Simulation summary

Formula  System  Theory  Remark  Result
gaseous Si(NH2)  name: amidosilicon  binary-encounter-Bethe (BEB) theory on G0W0 levels//ωB97X-D3(BJ)  this method missed its lab check  peak electron-impact total ionization cross section (TICS) 6.95 Å²
gaseous RhCp(CO)(CNMe)  name: carbonyl(cyclopentadienyl)(methyl isocyanide)rhodium  binary-encounter-Bethe (BEB) theory on G0W0 levels//ωB97X-D3(BJ)  not checked against measurements  peak electron-impact total ionization cross section (TICS) 29.9 Å²; electron ionization (EI) cross-section peak energy 74 eV